At the DFT (r2SCAN) level, a Ru interstitial defect in Al3 N4 Y1 (Cm) (an ordered alloy) shows a minimum Ru–N interatomic distance in charge state 0 of 1.91 angstrom, a minimum Ru–N interatomic distance in charge state -1 of 2.05 angstrom and a minimum Ru–N interatomic distance in charge state -2 of 2.19 angstrom.
At the DFT (r2SCAN) level, Ru replacing B in Al7 B1 N8 (Cm) (an ordered alloy) shows a minimum Ru–N interatomic distance in charge state 0 of 2.05 angstrom, a displacement of Ru from the lattice site in charge state 0 of 0.33 angstrom, a minimum Ru–N interatomic distance in charge state -1 of 2.16 angstrom, a displacement of Ru from the lattice site in charge state -1 of 0.36 angstrom, a minimum Ru–N interatomic distance in charge state -2 of 2.25 angstrom and a displacement of Ru from the lattice site in charge state -2 of 0.22 angstrom.